Cs2RbBiF6 [Fm-3m]
functional: GGA-PBE
calculated band gap: 4.77 eV